Pt2B(0001)/WS2(0001) interface; r2SCAN+rVV10 with HSE06 band edges (remark: this method failed a lab check: a barrier's change between two metals on one substrate); n-type SBH 0.788 eV; p-type SBH 0.716 eV
Pb on InGaP2(001); r2SCAN with HSE06 band edges (remark: this method failed a lab check: a barrier's change between two contacts on one III–V crystal; this method failed a lab check: a barrier's change between two nitrides or other such compounds on Si or Ge); n-type SBH 1.25 eV; p-type SBH 0.480 eV
NbB(111)/InAs(110) interface, fit 2; r2SCAN+rVV10 with HSE06 band edges (remark: this method failed a lab check: a barrier's change between two metals on one substrate); n-type SBH -0.321 eV; p-type SBH 0.611 eV
CuAu3(100)/CuBS2(110) interface; r2SCAN+rVV10 with HSE06 band edges (remark: this method failed a lab check: a barrier's change between two metals on one substrate); n-type SBH 1.50 eV; p-type SBH 1.24 eV
Sb contact to GaAs(110); r2SCAN with HSE06 band edges (remark: this method failed a lab check: a barrier's change between two contacts on one III–V crystal; this method failed a lab check: a barrier's change between two nitrides or other such compounds on Si or Ge); n-type SBH 0.605 eV; p-type SBH 0.621 eV; vs experimental value: Sb on GaAs: Schottky barrier for electrons = 0.86 eV (300 K, n-type), Schottky barrier for holes = 0.58 eV (p-type, 0.4 ML Ga interlayer)
Cu(001)/Sb2O3(100); r2SCAN+rVV10 with HSE06 band edges; n-type SBH 1.10 eV
WSi2(110)/1L WSi2N4 junction; r2SCAN+rVV10 with HSE06 band edges (remark: this method failed a lab check: a barrier's change between two contacts, against spectra); n-type SBH 1.02 eV; p-type SBH 1.68 eV
Mo5Si3(110)/Ba2ZnBi2(010) interface; r2SCAN+rVV10 with HSE06 band edges (remark: this method failed a lab check: a barrier's change between two metals on one substrate); n-type SBH 0.117 eV; p-type SBH -0.0849 eV
PtCoO2(0001)/Ge2Sb2Te5(0001) interface, fit 2; r2SCAN+rVV10 with HSE06 band edges (remark: this method failed a lab check: a barrier's change between two metals on one substrate); n-type SBH 0.0646 eV; p-type SBH 0.268 eV
1T'-MoTe2(001)/rhombohedral InSe(0001) interface; r2SCAN+rVV10 with HSE06 band edges (remark: this method failed a lab check: a barrier's change between two metals on one substrate); n-type SBH 0.240 eV; p-type SBH 0.884 eV
P63/mmc Zr(0001) on Pnma Sb2S3(100); r2SCAN+rVV10 with HSE06 band edges (remark: this method failed a lab check: a barrier's change between two metals on one substrate); n-type SBH 0.514 eV; p-type SBH 1.27 eV
Cr3Si contact to CdS(000-1); r2SCAN with HSE06 band edges (remark: this method failed a lab check: a barrier's change between two contacts on one III–V crystal; this method failed a lab check: a barrier's change between two nitrides or other such compounds on Si or Ge); n-type SBH 0.0745 eV; p-type SBH 2.09 eV
Td-WTe2/1L α-In2Se3 (tetrahedral In down) junction; r2SCAN+rVV10 with HSE06 band edges (remark: this method failed a lab check: a barrier's change between two contacts, against spectra); n-type SBH 0.800 eV; p-type SBH 0.738 eV
Al(110)/MoO3(100) interface; r2SCAN+rVV10 with HSE06 band edges (remark: this method failed a lab check: a barrier's change between two metals on one substrate); n-type SBH 0.158 eV; p-type SBH 3.05 eV
YSi(111)/Ag2SO4(011) interface; r2SCAN+rVV10 with HSE06 band edges (remark: this method failed a lab check: a barrier's change between two metals on one substrate); n-type SBH 0.456 eV; p-type SBH 2.71 eV
Fm-3m NdS(100) on P4/nmm SmSF(001); r2SCAN+rVV10 with HSE06 band edges (remark: this method failed a lab check: a barrier's change between two metals on one substrate; 4f levels left out); n-type SBH -0.425 eV; p-type SBH 2.46 eV